Calculated properties

When an m-HfO<sub>2</sub> (-111) slab in vacuum (P21/c, 6 cation layers) (bare, doped with 1 La for Hf and 1 F for O per 44 Å² cell, dopants in the outermost cation layer) is calculated with PBEsol on r2SCAN+rVV10 geometries (remark: not checked against measurements), the solution energy (taking up hexagonal La2O3 and HF and giving off monoclinic HfO2 and H2O) is -2.259 eV per La and the E<sub>vac</sub> offset change vs. undoped film (dopant-side face − far face) is -0.95 eV.

We ran LDA on r2SCAN+rVV10 geometries on an unsupported 6-cation-layer Hf<sub>0.5</sub>Zr<sub>0.5</sub>O<sub>2</sub> (101) slab cleaved from the tetragonal P42/nmc phase (indexed on a 3.6 × 3.6 × 5.2 Å cell, Hf and Zr in alternate planes, bare, doped with 1 La for Hf and 1 interstitial H per 45 Å² cell, dopants in the second cation layer) (remark: not checked against measurements; the doped film is only metastable) and found that its dopant solution energy (H<sub>2</sub>O and hexagonal La<sub>2</sub>O<sub>3</sub> consumed, monoclinic HfO<sub>2</sub> formed) is -0.500 eV per La and its E<sub>vac</sub> offset change vs. undoped film (dopant-side face − far face) is 0.02 eV.

We ran PBEsol on r2SCAN+rVV10 geometries on a free-standing (100) slab of polar orthorhombic (Pca21) ZrO<sub>2</sub> with 6 cation layers (polar axis c, 1×2 cell, bare, doped with 1 La for Zr and 1 interstitial H per 51 Å² cell, dopants in the outermost cation layer) (remark: not checked against measurements; the doped film is only metastable) and found that its dopant solution energy (H<sub>2</sub>O and hexagonal La<sub>2</sub>O<sub>3</sub> consumed, monoclinic ZrO<sub>2</sub> formed) is -1.770 eV per La and its E<sub>vac</sub> offset change vs. undoped film (dopant-side face − far face) is -0.86 eV.